compound  symmetry  functional  result
Y₂MgAu₄Al₃  P-4m2  r2SCAN  mean Bader effective charge QB of Y 1.78 e; mean Bader effective charge QB of Mg 1.55 e; mean Bader effective charge QB of Au -2.48 e; mean Bader effective charge QB of Al 1.60 e
Sc11Pd4Ga9  Cmmm  r2SCAN  V/N 18.4 Å^3/atom
Sr₆P₃O₂  I4/mmm  r2SCAN+rVV10  ρλ product along the least favorable axis 316 ×10⁻¹⁶ Ω m²
EuBi₂O₄At  P4/mmm  r2SCAN  magnitude of the spin contribution to the europium magnetic moment in the presence of SOC 6.03 Bohr magnetons
Pr₅Sn₃  P6₃/mcm  r2SCAN  electron population outside the atomic regions per formula unit 0.08
Sc3MgIr2  P4/mmm  r2SCAN  absorption cross section per unit volume of a small sphere in water from 400 to 700 nm 20 μm²/μm³; absorption cross section per unit volume of a small sphere in water from 700 to 1350 nm 5.1 μm²/μm³
ScAg₅Zn₆  Immm  r2SCAN  nearest-neighbour Ag–Zn distance 2.69 angstrom; nearest-neighbour Sc–Zn distance 2.84 angstrom
ScMg₄Zn₅  P4/mmm  r2SCAN  scandium site moment 0.23 Bohr magnetons
Ag3Zn2Ga3  P-1  r2SCAN  C44 20.1 GPa; C55 27.4 GPa; C66 14.9 GPa; C14 -0.2 GPa; C15 10.3 GPa; C16 18.1 GPa
FrCrV2O7  P2/c  r2SCAN+U shifted to the HSE06 gap  static refractive index n(0) 2.13; optical dielectric constant 4.55; real part of the complex refractive index at 589 nm 2.21; Δn (long-wavelength limit) 0.169; Δn(589 nm) 0.199; Abbe number 18
SrScBS₄  P2₁/m  r2SCAN  average atomic basin volume of strontium from Bader analysis 18.6 Å3; average atomic basin volume of scandium from Bader analysis 10.6 Å3; average atomic basin volume of boron from Bader analysis 3.5 Å3; average atomic basin volume of sulfur from Bader analysis 26.7 Å3
RbNiNpS₄  P2₁/m  r2SCAN  enthalpy of formation -1.23 eV per atom
ScAgZnAl  F-43m  r2SCAN  V/N 16.9 Å^3/atom
MgMnGeO₄  Imma  r2SCAN+U  V/N 11.0 Å^3/atom
Dy₂CuGe₄O₁₂  P-1  r2SCAN  C45 -12.3 GPa; C46 3.3 GPa; C56 -1.4 GPa
Ba₃Ca₅  R-3m  r2SCAN  V/N 50.7 Å^3/atom
Na₆VI₈  Fm-3m  HSE06  calculated band-gap energy 4.03 eV
Ba2CeThS6  P21/c  r2SCAN+rVV10  energy above hull (E_hull) 37 meV/atom; E_coh 5.67 eV per atom; mass density 4.82 g cm⁻³; ΔHf (incl. SOC) -2.307 eV per atom
Ba3Ge2Te6  I4/mmm  r2SCAN+rVV10  ε2 at 3 eV excluding the intraband (Drude) term 3.8; ε2 at 5 eV excluding the intraband (Drude) term 8.9
Hg₃In₂S₆  R3  r2SCAN+rVV10  average atomic basin volume of mercury from Bader analysis 24.2 Å3; average atomic basin volume of indium from Bader analysis 19.2 Å3; average atomic basin volume of sulfur from Bader analysis 28.6 Å3
Pr₅Si₃N₉  Cmce  r2SCAN  energy spacing of the two uppermost valence bands 0.00 eV
LiMnV(PO₄)₃  P-1  r2SCAN+U  average atomic basin volume of lithium from Bader analysis 3.4 Å3; average atomic basin volume of manganese from Bader analysis 7.7 Å3; average atomic basin volume of vanadium from Bader analysis 6.2 Å3; average atomic basin volume of phosphorus from Bader analysis 2.8 Å3; average atomic basin volume of oxygen from Bader analysis 15.6 Å3
Ag₆PtF₁₂  R-3  r2SCAN  magnitude of the spin contribution to the silver magnetic moment in the presence of SOC 0.21 Bohr magnetons; total spin moment M_spin with spin–orbit coupling (SOC) 1.95 μB per formula unit
BiFeO₃ (bismuth ferrite)  R-3c  r2SCAN+U  enthalpy of formation -1.47 eV per atom